First-principles data

Formula & Space group & Case & Functional & Remark & Result \\
\hline
ZnInGaO4 & R3m, No. 160 & K atom occupying a Ga lattice site (KGa), atoms exchanged with reservoirs of the pure elements & r2SCAN with HSE06 band edges + a polaron self-interaction correction & not converged with the cell's size; not checked against measurements & formation energy (EF = Eg/2) 6.34 eV; favored charge state for the Fermi level at the gap center -1 e \\
NEt3 adsorbed on dried amorphous SiO2, with strained, exposed Si and 1.4 free OH per nm² & - & non-dissociative adsorption, θ = 0.69 nm⁻² & rev-vdW-DF2//r2SCAN+rVV10 & the same calculation in r2SCAN+rVV10 missed its lab check; one small patch, and a learned potential made the glass; the surface is metastable, as it has a lower form & E_ads (negative for stable adsorption) -1.66 eV \\